When S on O's site in HfZrO4 (space group Pc) (polar orthorhombic phase, Hf and Zr in alternate (001) planes, charge +2, on the O site with 2 Hf at 2.04 to 2.13 Å and 1 Zr at 2.17 Å) is calculated with r2SCAN, the Bader charge on a single O atom at 4.4 Å from the defect centre is -1.32 e and the Bader charge on a single O atom at 4.5 Å from the defect centre is -1.33 e. When an O atom (in C9H17HfN2O3; bonded to 2 O) of the adsorbed product of the step O-Hf(C5H5)(NMe2)2* + O3 → O-Hf(NMe2)2(C5H5O3)* (earlier: HfCp(NMe2)3 binds at O-H and loses NMe2 as HNMe2) on (101) surface of α-cristobalite SiO2 with a single-silanol density of 4.9 nm⁻² (coverage = 0.61/nm2) is calculated with r2SCAN on r2SCAN+rVV10 geometries (remark: the product may have lower forms), the Bader atomic charge q(O) in the electronic ground state is -0.06 e. When an O atom (in CH2O2; bonded to H and C) of reacted HCOOH (inserted into a surface Si-Si bond) on Si(100)-(2×1) slab with one OH at the same end of every dimer in a row and one H at the opposite end (coverage = 0.85/nm2) is calculated with r2SCAN on r2SCAN+rVV10 geometries (remark: other products may be lower), the Bader atomic charge q(O) in the electronic ground state is -1.18 e, the Bader charge of O with the core hole (hole charge included) is -0.72 e and the increase in the adsorbate's Bader electron population with the core hole (an overestimate of the charge transfer) is 0.26. When an O atom (in Cl3MoO; bonded to Mo) of the adsorbed product of the step O-H* + MoOCl4 → O-MoOCl3* + HCl on hydroxyl-covered (0001) face of alpha-Al2O3 bearing 15.3 bridged OH groups per square nanometre (coverage = 0.73/nm2) is calculated with r2SCAN on r2SCAN+rVV10 geometries (remark: the product may have lower forms; less sure, as electrons probably drifted into a level that the hole pulls down), the Bader charge of O with the core hole (hole charge included) is -0.50 e and the increase in the adsorbate's Bader electron population with the core hole (an overestimate of the charge transfer) is 0.37. We ran r2SCAN on r2SCAN+rVV10 geometries on an O atom (in CH3O3S; bonded to S, and to Zr of the surface; one of 2 alike) of reacted MeSO3H (split into CH3O3S (on Zr) and H (on O)) on hydroxylated (-111) surface of monoclinic ZrO2 with 4.5 bridging OH groups per nm² (coverage = 0.75/nm2) (remark: other products may be lower) and found that its Bader atomic charge q(O) in the electronic ground state is -1.38 e, its Bader charge of O with the core hole (hole charge included) is -0.79 e, its increase in the adsorbate's Bader electron population with the core hole (an overestimate of the charge transfer) is 0.16 and its CLS_max − CLS_min for O 1s over like atoms (initial state) is 0.22 eV. When the (Y(Ti) + H(i)) complex in anatase titania (q = 0) is calculated with r2SCAN, the mean QTAIM charge q(O) of 2 atoms 3.8 Å from the centre of the defect is -1.17 e, the Bader charge on a single O atom at 4.1 Å from the defect centre is -1.17 e and the Bader charge on a single O atom at 5.6 Å from the defect centre is -1.15 e. When an O atom (bonded to Mo) of intact adsorbed MoO2Cl2 on monoclinic HfO2 (-111) surface after fluorination (18.3 × 10¹⁴ F atoms/cm²) (coverage = 0.76/nm2) is calculated with r2SCAN on r2SCAN+rVV10 geometries (remark: the surface is metastable, as it has a lower form; a bond of the surface opens), the Bader atomic charge q(O) in the electronic ground state is -0.67 e, the Bader charge of O with the core hole (hole charge included) is -0.45 e and the increase in the adsorbate's Bader electron population with the core hole (an overestimate of the charge transfer) is 0.14. We ran r2SCAN on an O atom (bonded to 2 Zr at 2.12 to 2.17 Å and 2 Hf at 2.12 to 2.27 Å; 2.9 Å from the defect's centre; 4.3 Å into the orthorhombic Hf0.5Zr0.5O2 from the electrode's outer plane that the polarization points towards) at interstitial C (1.4 Å outside the electrode's outer plane that the polarization points towards) in a stack of orthorhombic Hf0.5Zr0.5O2 between TiN(111) electrodes with 5.6 more O per nm² (remark: one small model of the interface; the oxide has a head-to-head domain wall; includes a wider rearrangement of the stack) and found that its net atomic charge of O from Bader analysis of the ground state is -1.35 e. When an O atom (bonded to 3 W of the surface; one of 4 alike) of reacted RuO4 (split into Ru (on W) and 4 × O (on W)) on clean W(110) surface (coverage = 0.88/nm2) is calculated with r2SCAN on r2SCAN+rVV10 geometries (remark: other products may be lower), the Bader atomic charge q(O) in the electronic ground state is -1.15 e, the Bader charge of O with the core hole (hole charge included) is -0.78 e, the increase in the adsorbate's Bader electron population with the core hole (an overestimate of the charge transfer) is 0.67 and the CLS_max − CLS_min for O 1s over like atoms (initial state) is 0.06 eV. When an O atom (bonded to 3 Al at 1.91 to 2.00 Å and 1 Ti at 2.04 Å; 2.0 Å into the amorphous Al2O3 from the electrode's outer plane) in a stack of TiN(001)/a-Al2O3/TiN(001) (+5.2 O/nm²) is calculated with r2SCAN (remark: one small model of the interface; the stack has a lower, rebuilt form), the net atomic charge of O from Bader analysis of the ground state is -1.60 e and the number of screening electrons drawn onto the core-hole atom in states within roughly 1 eV of the Fermi energy is 0.00. When an O atom (bonded to C; O-C 1.15 Å; one of 3 alike) of intact adsorbed W(CO)6 on (110) surface of molybdenum with a 2×1 superstructure of oxygen in threefold hollows at half-monolayer coverage (coverage = 0.89/nm2) is calculated with r2SCAN on r2SCAN+rVV10 geometries (remark: at best metastable, as a reacted form is lower), the Bader atomic charge q(O) in the electronic ground state is -1.13 e and the CLS_max − CLS_min for O 1s over like atoms (initial state) is 0.06 eV. When an O atom (bonded to 2 Si at 1.60 to 1.63 Å with an angle of 135°; 3.6 Å into the amorphous SiO2 from the electrode's outer plane) in a stack of TiN(001)/a-SiO2/TiN(001) (+1.7 O/nm²) is calculated with r2SCAN (remark: one small model of the interface), the net atomic charge of O from Bader analysis of the ground state is -1.67 e and the number of screening electrons drawn onto the core-hole atom in states within roughly 1 eV of the Fermi energy is 0.00.